We ran r²SCAN on La2PdZn3Ge4 (space group P-4m2) and found that its Bader volume averaged over La sites is 22.5 Å³, its Bader volume averaged over Pd sites is 20.3 Å³, its Bader volume averaged over Zn sites is 15.3 Å³ and its Bader volume averaged over Ge sites is 21.2 Å³.
When ErTc2 (space group P63/mmc) is calculated with r²SCAN, the first-neighbor distance r(Tc–Tc) is 2.58 Å and the dNN(Er–Tc) is 3.12 Å.
When C2H20GaNO14S2 (space group P21) is calculated with r2SCAN+rVV10, the number of electrons in occupied 3p states per S atom is 1.2 and the barycentre of the filled part of the S 3p band referenced to the valence band edge Ev is -5.77 eV.
When Ca2InSn (space group Fm-3m) is calculated with r²SCAN, the calculated band gap including spin-orbit coupling is 0.00 eV.
We ran r²SCAN on NiPd2 (space group C2/m) and found that its ρ × λ (worst axis) is 14.7 ×10⁻¹⁶ Ω m² and its degree of spin polarization of the current is 35 %.
We ran HSE on Y(CN2)F (space group Cmcm) and found that its calculated smallest valence-to-conduction band separation at the same k-point is 4.08 eV and its calculated band gap including spin-orbit coupling is 4.08 eV.
When Y2RuAg (space group Fm-3m) is calculated with r²SCAN, the ε″ (interband, 0.5 eV) is 10, the ε″ (interband, 0.75 eV) is 35, the ε″ (interband, 1 eV) is 35, the ε″ (interband, 1.25 eV) is 29, the ε″ (interband, 1.5 eV) is 22 and the ε″ (interband, 2 eV) is 14.
We ran r2SCAN+U+rVV10 on Na3Tl3VBr8 (space group R-3m) and found that its VB effective density of states at 300 K is 4.7e+20 cm^-3, its energy offset ΔE to the next same-spin valence band is 0.00 eV and its energy offset to the valence-band maximum of the other spin channel is 0.73 eV.
When NaAcO2 (space group I41/amd) is calculated with r²SCAN, the mn* parallel to the (001) plane is 0.44 mₑ and the c-axis electron effective mass is 0.32 mₑ.
We ran HSE on TlFe2PdBr8 (space group Cm) and found that its largest absolute integrated magnetization in any Fe atomic sphere is 3.87 Bohr magnetons, its largest absolute integrated magnetization in any Pd atomic sphere is 1.09 Bohr magnetons and its largest absolute integrated magnetization in any Br atomic sphere is 0.15 Bohr magnetons.
We ran r2SCAN shifted to the HSE06 gap + SOC on Ti2Ni2AlBi (space group I-42d) and found that its calculated onset energy in excess of the band gap Eg is 0.34 eV, its direct optical absorption onset E_onset at 10 μm⁻¹ is 1.32 eV, its direct-transition absorption coefficient α(589 nm) is 64 per μm and its ideal PCE at 0.5 μm absorber thickness (direct transitions only) is 17.1 %.
When Li2ZnH4 (space group Pnma) is calculated with r²SCAN, the dNN(Zn–H) is 1.60 Å and the dNN(Li–H) is 1.96 Å.